Computed values

We ran DD-r2SCAN on the P_In–Mg_In center in indium monophosphide (InP) (in its lowest form at each charge) and found that its transition level above valence band (+1/0) is 1.19 eV, its pressure coefficient of the transition level's height above the valence band (+1/0) is 25 meV/GPa and its pressure coefficient of the transition level's depth below the conduction band (+1/0) is 62 meV/GPa. When Ti_Al at the 60° 1/2⟨110⟩ dislocation in aluminium (Al) (space group Fm-3m) (Burgers vector 1/2⟨110⟩, line along ⟨110⟩, glide plane (111), one defect per 8.5 Å of line) is calculated with DFT-PBEsol, the distance from Ti to its nearest atom (in the bulk) is 2.80 Å and the Löwdin charge of Ti (in the bulk) is 0.48 e. When an Arᵢ center in MgZnO₂ (space group Pmc2₁) (an ordered alloy) is calculated with DFT-HSE06 (remark: the carriers may be the host's own; a lower state may be missing; the guest may have taken a host atom's site; this method missed its lab check), the highest stable charge is 2 e. When the band of the antisymmetric Ga-N stretch of NH bonded to three Ga (11 modes per cell) on GaN(10-10), with one F on each top Ga and one H on each top N (1.0 nm² cell) is calculated with DFT-PBEsol, the mean length of the stretching bonds is 1.942 Å.